crystal  symmetry  system  method  remark  result
MoOF₄* → MoOF₃* + F* on Mo(110) already carrying 23.2 × 10¹⁴ B adatoms/cm²  -  lateral cell area: 1.12 nm²  r2SCAN+rVV10//rev-vdW-DF2  the same calculation in rev-vdW-DF2 missed its lab check on clean surfaces' barriers; DFT didn't follow the whole path; it binds differently on the clean surface  ΔΔE_TS (covered − clean, each vs. gas phase) 3.46 eV
GaN(0001), with OH on three in four of the top Ga atoms and H2O on the rest  -  etch step *Ga + *OH + HF(g) + HF(g) → *Ga-F + HF(g) + H2O(g) (HF turning OH into H2O, with a second HF as the proton's relay), 1.05 nm² cell  r2SCAN+rVV10  the polar slab has an unscreened field; the surface is metastable, as it has a lower form  Ga–F interatomic distance in the final state for the intended bonding pair 3.45 Å
Ir(111) covered by a quarter monolayer of fcc-hollow O in a (2×2) structure  -  band of the bend of CH bonded to two C, Ir and Pt (mixed with the bend of CH bonded to two C and Pt; C-C stretch of CH bonded to two C and Pt; the 2nd highest in wavenumber of 4 such; one mode per cell) at the reacting site after the step Pt(MeCp)Me3 → C9H15Pt* + H* (Pt(MeCp)Me3 dissociates at a C-H bond of the ring's methyl), A_cell = 1.0 nm²  r2SCAN+rVV10  not checked against measurements; the product may have lower forms  IR band intensity per simulation cell (electric field along the surface normal) 0.1 km/mol
free-standing (101) slab of polar orthorhombic (Pca21) ZrO₂ with 8 cation layers  -  polar axis [001], (1×2) surface cell of 74 Å² with 1 × (OH⁻ adsorbed on the P+ surface, H⁺ on the P− surface)  r2SCAN+rVV10  not checked against measurements; the bare film is only metastable; sensitive to the arrangement of H  IE shift vs. bare film (from bulk Ev, avg. of both faces) -0.28 eV
(-111)-oriented monoclinic HfO₂ after surface hydroxylation (2.3 × 10¹⁴ terminal and 2.3 × 10¹⁴ bridging OH groups/cm²)  -  surface O atom (bonded to Hf, and to Zr of the adsorbate; accepting an H bond from O; level with the adsorbate-free surface's top heavy atom) beside the adsorbed product of the step O-Zr(C5H5)(NMe2)2* + H2O → O-Zr(C5H5)(NMe2)(OH)* + HNMe2 (earlier: ZrCp(NMe2)3 binds at O-H and loses NMe2 as HNMe2), coverage = 0.76/nm2  r2SCAN on r2SCAN+rVV10 geometries  the product may have lower forms  net Bader charge of the oxygen atom in the ground state -1.24 e; final-state Bader charge of O, including the core-hole charge -0.77 e
alpha-Al2O3  R-3c  Ge on Al's site next to N on O's site, charge -1, spin 1/2, about C1 symmetry, nucleus: Al with 6 O at 1.84 to 2.00 Å, 3.42 Å from the atom with the most spin  r2SCAN on HSE06 geometries  this charge is never the stable one; the isotropic part lacks core polarization  isotropic hyperfine parameter a for ²⁷Al 13.8 MHz; ²⁷Al anisotropic hyperfine constant b (A∥ = a + 2b) 1.20 MHz
nickel monoaluminide  Pm-3m  silicon–oxygen pair, where silicon replaces aluminum and oxygen is displaced from the center of a vacant nickel site,, CsCl prototype, 108 sites in the supercell, d = 2.63 Å, site distance 2.48 Å, common host neighbours: 1, 3 Al + 1 Ni around O  r²SCAN  -  relaxation volume change ΔV_rel on pairing 2.3 Å^3; maximum displacement d_max of the host atoms 0.25 Å; net Bader charge of silicon 0.10 e; shortest silicon-nickel distance 2.32 Å; Si off-site displacement 0.23 Å; net Bader charge of oxygen -1.65 e
β-phase Si₃N₄(0001) at coverages of 6.0 NH₂ nm⁻² and 6.0 NH nm⁻²  -  reaction Al-N-H* + SiH2I2 → Al-N-SiH2I* + HI (next cycle's ligand exchange; following N-H* + AlMe3 → N-AlMe2* + CH4 and then N-AlMe2* + NH3 → N-AlMe(NH2)* + CH4 and then N-AlMe(NH2)* + NH3 → N-Al(NH2)2* + CH4; the grafted Al is bonded to one N and two NH2 of the surface), lateral cell size 1.50 nm²  r2SCAN+rVV10  the saddle covers only a later part of the step  ZPE(TS) − ZPE(adsorbed reactants) -0.11 eV; vibrational zero-point contribution to the saddle-point energy relative to the reactants at infinite separation -0.04 eV
amorphous In-Ga-Zn oxide (In:Ga:Zn = 1:1:2)  -  In atom (bonded to 6 O at 2.11 to 2.30 Å), defect-free, quenched sample 7  r²SCAN  such values missed their lab check, which had only other elements; a learned potential made the glass; the sign means little, as η is near 1  ¹¹⁵In quadrupolar coupling constant C_Q 99 MHz; quadrupolar asymmetry 0.98
bond-breaking step that turns adsorbed Al(CH₃)₂Cl into adsorbed Al(CH₃)₂ plus chlorine adatom on Al/Ru-terminated RuAl(110)  -  -  r2SCAN+rVV10//rev-vdW-DF2  this method puts whole depositions too far uphill; the slab's lower magnetic state isn't used  surface reaction energy ΔE, each adsorbate in its own cell -0.10 eV
amorphous oxide with a metal composition of In:Ga:Zn = 2:3:1  -  Ga atom (bonded to 4 O; 3.73 Å from the defect) at an O vacancy (charge 0; the missing O was bonded to 1 In, 1 Ga and 1 Zn; nearest metals In at 1.8 Å, Ga at 2.0 Å, Zn at 2.2 Å, In at 3.3 Å and In at 3.5 Å)  r²SCAN  such values missed their lab check; a learned potential made the glass; includes a lasting rearrangement of the glass; the sign means little, as η is near 1  NQCC C_Q for Ga-71 12.6 MHz; quadrupolar asymmetry 0.98
pristine (111) facet of Ag  -  ordered monolayer of the carboxylic acid C12H24O3 (R-COOH → RCOO* + ½ H2, R = 11-hydroxyundecyl), packing density 5.56 molecules/nm², 2 per supercell  rev-vdW-DF2  not checked against measurements  reaction energy per molecule relative to the uncoated surface and gas-phase molecules (negative = favorable) -1.27 eV; ΔE_rxn per unit area (vs uncoated surface + gas, negative if exothermic) -7.1 eV/nm²; work function of the surface without the monolayer 4.77 eV
indium gallium zinc oxide  P2/m  substitutional nitrogen impurity at the oxygen site neighboring a substitutional tin impurity at the gallium site, cation-ordered structure, O site coordinated by 2 Ga + 2 Zn (mean distance 2.03 Å), total magnetic moment 1 μB for q = +3 and 0 μB for q = +2  DD-r2SCAN  one charge is never the lowest (negative U); the pair isn't bound at some charges; such values missed their lab check  Franck–Condon relaxation energy in charge state +3 after a vertical transition from charge state +2 1.31 eV; Huang–Rhys factor in charge state +3, starting from the geometry of charge state +2 41; effective phonon energy ħΩ in charge state +3, along the +3/+2 configuration coordinate 28 meV; Franck–Condon relaxation energy in charge state +2 after a vertical transition from charge state +3 1.52 eV; Huang–Rhys factor in charge state +2, starting from the geometry of charge state +3 41; effective phonon energy ħΩ in charge state +2, along the +3/+2 configuration coordinate 34 meV
interstitial H near the a-Al₂O₃/a-Si₃N₄ interface  -  on the a-Si₃N₄ side, 1.1 Å from interface 2, bonds: 1 O at charge +1, 1 Al and 1 Si at charge -1  HSE06  one site in one model; this method missed its lab check  14N isotropic hyperfine interaction at the main spin-bearing atom, charge state 0 25.8 MHz
amorphous oxide of In and Zn in the atomic ratio 1:2  -  In atom (bonded to 5 O at 2.11 to 2.25 Å), no defects, quench #3  r²SCAN  such values missed their lab check, which had only other elements; a learned potential made the glass  ¹¹⁵In quadrupolar coupling constant C_Q -161 MHz; quadrupolar asymmetry 0.51
α-cristobalite SiO2(101) with 4.9 single silanols per nm²  -  etch step (*O)SiF(CH3)2 + HF(g) + NH3(g) → *OH + NH3(g) + SiF2(CH3)2(g) (HF breaking the last Si-O back bond, with NH3 as the proton's relay), 1.63 nm² cell  r2SCAN+rVV10  -  E_HOMO − E_vac of the slab before reaction -7.69 eV; position of the slab's lowest empty level prior to reaction, with the vacuum level set to zero -1.24 eV; highest occupied energy level of the slab relative to vacuum after the reaction step and removal of any gaseous product -8.33 eV; lowest unoccupied orbital energy ε_LUMO of the slab relative to E_vac (post-step, any volatile product removed) -1.61 eV
Rh self-diffusion along the coincidence interface of Rh(111) with Si-terminated 3C-SiC(111)  -  domain-matched at 4:3 surface unit cells, 30° twist, SiC carrying strains of 0.7% and 0.7%  r²SCAN  this method missed its lab check; an idealized interface; may depend on the cell's width  self-interstitial formation energy in Rh 3.53 eV
elemental silicon  -  substitutional gold impurity neighboring a substitutional bismuth impurity, charge -1, spin 1/2, about C1 symmetry, nucleus: Si with 3 Si at 2.32 to 2.36 Å and 1 Au at 2.37 Å, 3.91 Å from the atom with the most spin  DD-PBE0 on HSE06 geometries  -  local spin population from Voronoi analysis 0.159 electrons
otherwise adsorbate-free Ge(001)-(2×1)  -  reaction Si2H5* → SiH(SiH3)* + H* (decomposition of an adsorbed fragment; the group's H moves to a surface Ge atom that is bonded to its site, and its Si atom bonds to a surface Ge atom that is bonded to its site) at neighbouring atoms of two dimers in one row (Ge-Si2H5 and Ge-H), lateral cell area of 2.56 nm²  r2SCAN+rVV10  a state with two lone dangling bonds may have a lower, spin-polarized form  d(H-Ge) of the new bond, product 1.55 Å; d(Si-Ge) of the new bond, product 2.41 Å
amorphous In-Ga oxide (In:Ga = 2:1)  -  O atom (of a hydroxyl; neighbours In at 2.15 Å (which has 5 O), In at 2.38 Å (4 O); H at 0.968 Å; 0.97 Å from the defect) at interstitial H (charge -1; as a hydroxyl; nearest metals In at 2.8 Å, In at 2.8 Å, In at 3.0 Å, In at 3.0 Å and In at 3.2 Å)  HSE06 ΔSCF on r2SCAN geometries  a learned potential made the glass; metals trap two of the electrons, and in HSE06 such forms are almost never as stable as charge +1; includes a lasting rearrangement of the glass; without the cell's charged background, about 0.2 eV higher per unit of positive charge  core-electron binding energy shift ΔCEBE of O 1s from the O mean in the defect-free film 0.49 eV
wurtzite AlN with Ga on 16.7% of the cation sites and La on 16.7% of the cation sites  -  stress-free, one quasi-random Al32Ga8La8N48 cell  HSE06 on r2SCAN+rVV10 geometries  this method missed its lab check  theoretical energy gap (counting any defect levels) 3.32 eV
CCO* → C2* + O* on Rh(111) already carrying 3.0 × 10¹⁴ CHC/cm²  -  lateral cell area: 1.01 nm²  r2SCAN+rVV10//rev-vdW-DF2  not checked against measurements; the slab's lower magnetic state isn't used  surface reaction energy ΔE, each adsorbate in its own cell 1.08 eV
amorphous In-Ga oxide (In:Ga = 1:5)  -  Ga atom (bonded to 4 O at 1.84 to 1.89 Å) (the 3rd highest in coupling of 3 such), defect-free, quenched sample 3  r²SCAN  such values missed their lab check; a learned potential made the glass; the sign means little, as η is near 1  NQCC C_Q for Ga-71 -16.0 MHz; quadrupolar asymmetry 0.94
titanium(IV) carbide  Fm-3m  mode I cleavage on (211)  r²SCAN  this method missed its lab check; may depend on the slab's thickness; r2SCAN probably overstates the clean faces' magnetism; the clean faces are a reconstruction, which may need heat to form; leaves out plastic flow and lattice trapping  Griffith fracture toughness K_Ic 1.77 MPa m^0.5